r2SCAN meta-GGA gives wurtzite GaN alloyed with Sc at 25% of the cation sites (Ga36Sc12N48 SQS (one configuration), (0001) film strained biaxially by -3%, homogeneous +P to -P or reverse switching through the layered hexagonal structure) a Ps along c (ΔP/2) of 135.0 μC/cm².

r2SCAN meta-GGA predicts that wurtzite GaN alloyed with Y at 16.7% of the cation sites (Ga40Y8N48 SQS (one configuration), (0001) film strained biaxially by -1%, homogeneous +P to -P or reverse switching through the layered hexagonal structure) has a Ps along c (ΔP/2) of 124.8 μC/cm².